With r2SCAN-L, we obtain for a Cl substitutional on Se in YCaSe2 (R-3m, #166) (1 in 14) a mean density of states in a window of roughly ±0.4 eV centred on EF of 0.393 states/eV per atom.
With r2SCAN meta-GGA, we obtain for a neutral Si antisite on the Pd site (5-fold site) in AlPd3Sr2Si4 (P-4m2, #115) (30-atom cell, from the pure elements) a defect formation enthalpy ΔHf of 1.0 eV.
With PBEsol+DMFT, we obtain for Ru6Ti2C (Fm-3m, #225) a maximum PM-phase persistent d-shell moment of 0.096 μB, a largest instantaneous d-shell magnetic moment of 1.563 μB and a quasi-particle mass in units of the bare band mass of 1.163.
Calculations on a Zr substitutional on W in C40 WSi2 (11.1% Zr) with DFT-LDA yield a calculated electronic gap between occupied and empty levels of 0.000 eV.
Calculations on CdZr (P4/nmm, #129) with r2SCAN+rVV10 yield a cell volume per atom of 22 A^3/atom.
With MS-PBEl, we obtain for Al8WMo5 (Amm2, #38) a mean density of states in a window of roughly ±0.4 eV centred on EF of 0.676 states/eV per atom.
With r2SCAN+rVV10, we obtain for FeNb6As2 (P-62m, #189) a cell volume per atom of 16 A^3/atom.
With r2SCAN meta-GGA, we obtain for the (010) surface of BaCaC2O6 (P21/m) (10.4 Å film) a calculated energy gap of 4.7 eV.
With HSE06 hybrid DFT, we obtain for a Pb substitutional on Al (site 1 of 3) in Al3AuNi4 (P4/mmm, #123) (1 in 12) a substitution energy of 3.0 eV.
Calculations on Ga2Rh18La3Si10 (C2, #5) (close pair) with HSE06 hybrid DFT (remark: doubtful: it includes the strain energy of another functional's geometry) yield a defect pairing energy (negative when pairing is favourable) of 0.004 eV.
Calculations on Ca6SeTe5 (C2/m, #12) with TASK yield a calculated energy gap of 2.8 eV.
With HSE06 hybrid DFT, we obtain for a neutral missing Si atom (14-fold site) in MoHfSi4 (P4/mmm, #123) (24-atom cell, from the pure elements) (remark: doubtful: it includes the strain energy of another functional's geometry) a defect formation enthalpy ΔHf of 2.9 eV.
Calculations on Li2CuSn2 (I41/amd) with r2SCAN+SOC yield a formation energy of -0.3 eV atom⁻¹.
Calculations on InAlPt4Hf4Sb2 (I-4, #82) with LAK (remark: doubtful: it includes the strain energy of another functional's geometry) yield a ΔH_mix relative to Hf2Pt2InSb (I-42d) and Hf2Pt2AlSb (I-42d) of 0.094 meV atom⁻¹.
Calculations on a (101)-oriented Sn3La4Sr2O2 surface (I4/mmm, #139) (14.5 Å film) with vdW-DF-C09 yield an electron work function of 2.1 eV.
Calculations on a neutral missing Ga atom (next to 3 As and 1 P) in Al4Ga3P6As (R3m, #160) (56-atom cell) with HSE06 hybrid DFT (remark: doubtful: the moment doesn't fit the electron count, so bands are partly filled on this k-mesh) yield a calculated largest eigenvalue gap in the neighborhood of the Fermi level of 0.717 eV, a calculated electronic gap between occupied and empty levels of 0.000 eV, a net magnetic moment of the simulation cell (spin only) of 1.5 μB and a maximum spin magnetic moment on a single atom of 0.317 μB.
Calculations on the (100) surface of Pt5Cu (C2/m) (17.4 Å film) with MEAM (force field) yield a surface energy σ of 2.2 J m-2.
With PET-OMAD-S+D3(BJ) (machine-learned potential), we obtain for a neutral missing S atom (site 3 of 4) in Zn8S4Se3Te (P3m1, #156) (48-atom cell, from the pure elements) a defect formation enthalpy ΔHf of 4.0 eV.
Calculations on Sc8Se7N (Fmmm, #69) (close pair) with r2SCAN meta-GGA yield a mean density of states in a window of roughly ±0.4 eV centred on EF of 0.570 states/eV per atom.
With mTASK, we obtain for a (101)-oriented Al4Ta2Zr surface (I4/mmm, #139) (12.6 Å film) a mean density of states in a window of roughly ±0.2 eV centred on EF of 0.418 states/eV per atom.
With DFT-LDA, we obtain for a S substitutional on Se in BiSc4Te2Se (P2/m, #10) (1 in 4) (remark: doubtful: it includes the strain energy of another functional's geometry) a substitution energy of -0.8 eV.
Calculations on a (101)-oriented Ga2CuPd3 surface (P4/mmm, #123) (11.7 Å film) with PET-OMat-S (machine-learned potential) yield a surface energy σ of 1.3 J m-2.
With r2SCAN meta-GGA, we obtain for a Ta substitutional on Hf in IrHfCa (P4/nmm, #129) (1 in 8) a lattice constant a of 4.503 Å, a c lattice constant of 7.192 Å, a ⟨d⟩ from the doped site to its 4 NNs of 2.565 Å and a ΔV_atom/V_atom of -0.475 %.
With LDA+U, we obtain for a (11-20)-oriented PuSrO4 surface (R-3m, #166) (7.8 Å film) a maximum spin magnetic moment on a single atom of 2.728 μB.